Computed values

## Ti2NbRu6Al3 in C2/m, neutral Ru vacancy (next to 4 Al, 1 Nb and 3 Ti), 24-atom cell, from the pure elements
r2SCAN+D3(BJ)-ATM+SOC results
remark: doubtful: it includes the strain energy of another functional's geometry
defect formation energy: 2.7 eV

## Co5Pt2(001) surface in C2/m, d_slab = 17.1 Å
HSE06 hybrid DFT results
calculated band gap: 0.0 eV

## Al2Ga5InN8 in P-4m2, substitutional O impurity at the N site (O(N)) (next to 1 Al and 3 Ga), on 1 of 16 sublattice sites
r2SCAN meta-GGA results
remark: doubtful
substitution energy: -0.8 eV

## Cu4MgP2 in C2/m
DFT (PBEsol) results
density of states within about 0.4 eV of the Fermi level: 0.153 states/eV per atom